m-zirconia, In(Zr); DFT (r2SCAN); distance from the In atom to its nearest neighbour, O (charge -1): 2.10 Å; displacement of the In atom from the lattice site (charge -1): 0.05 Å